Compound & Symmetry & Method & ħω_ph at 50% of cumulative ρ(77 K) [meV] \\
\hline
Al$_{5}$BaPt$_{2}$ & Immm & PBEsol + spin-orbit coupling & 12 \\
A15 Nb3Pt & Pm-3n & PBEsol + spin-orbit coupling & 11 \\